Pt by DFT-LDA (remark: doubtful) → density 22.02 g/cm³, mean nearest-neighbour distance 2.750 Å, average distance from the Pt site to its 12 nearest neighbors 2.750 Å [expt.: density 21.45 g/cm³ (pure)]
N1 Nb1 (I4_1md) by DFT (PBEsol) → density 8.335 g/cm³, mean nearest-neighbour distance 2.205 Å, cell length a 2.885 Å, lattice constant c 10.24 Å, average distance from the N site to its 6 nearest neighbors 2.219 Å [expt.: N1 Nb1 (hexagonal): density 8.43 g/cm³]
Mn2 O4 Si1 (I-42m) by DFT-LDA (remark: not the ground state) → density 3.693 g/cm³, mean nearest-neighbour distance 1.745 Å, cell length a 4.911 Å, lattice constant c 7.531 Å, average distance from the Mn site to its 4 nearest neighbors 2.018 Å [expt.: Mn2 O4 Si1 (orthorhombic, Pnma): density 4.11 g/cm³ (298 K)]
C1 Nb1 W1 (R3m) by DFT (PBEsol) → density 12.29 g/cm³, mean nearest-neighbour distance 2.129 Å, cell length a 3.032 Å, lattice constant c 14.71 Å, average distance from the Nb site to its 3 nearest neighbors 2.167 Å